First-principles data

Calculations on NO adlayer on the Ru/Si-terminated RuSi(110) surface (CsCl structure) (0.97 nm² surface supercell) with r2SCAN+rVV10//rev-vdW-DF2 (remark: not checked against measurements; at best metastable in rev-vdW-DF2; lies above a mixture of thinner and denser layers in rev-vdW-DF2) yield a mean adsorption energy per adsorbate at 13.4 per nm² (negative values mean binding) of -0.88 eV and a mean adsorption energy per adsorbate at 14.4 per nm² (negative values mean binding) of -0.85 eV.
Calculations on an adlayer of CH3 on Si-terminated tetragonal MoSi2(112) (1.24 nm² cell) with r2SCAN+rVV10//rev-vdW-DF2 (remark: not checked against measurements) yield a mean adsorption energy per adsorbate at 0.8 per nm² (negative values mean binding) of -2.80 eV, a mean adsorption energy per adsorbate at 3.2 per nm² (negative values mean binding) of -2.67 eV and a mean adsorption energy per adsorbate at 4.8 per nm² (negative values mean binding) of -2.58 eV.
With RPBE//rev-vdW-DF2, we obtain for CO on Ru(10-11) (0.93 nm² surface supercell) a mean adsorption energy per adsorbate at 1.1 per nm² (negative values mean binding) of -1.63 eV, a mean adsorption energy per adsorbate at 4.3 per nm² (negative values mean binding) of -1.62 eV, a mean adsorption energy per adsorbate at 7.6 per nm² (negative values mean binding) of -1.54 eV, a mean adsorption energy per adsorbate at 9.7 per nm² (negative values mean binding) of -1.48 eV, a mean adsorption energy per adsorbate at 11.9 per nm² (negative values mean binding) of -1.28 eV and a mean adsorption energy per adsorbate at 15.1 per nm² (negative values mean binding) of -0.92 eV.
Calculations on an adlayer of PhMe on Mo(110) (1.75 nm² cell) with r2SCAN+rVV10//rev-vdW-DF2 (remark: not checked against measurements) yield a mean adsorption energy per adsorbate at 0.6 per nm² (negative values mean binding) of -2.94 eV, a mean adsorption energy per adsorbate at 1.1 per nm² (negative values mean binding) of -2.92 eV, a mean adsorption energy per adsorbate at 1.7 per nm² (negative values mean binding) of -2.83 eV and a mean adsorption energy per adsorbate at 2.3 per nm² (negative values mean binding) of -2.69 eV.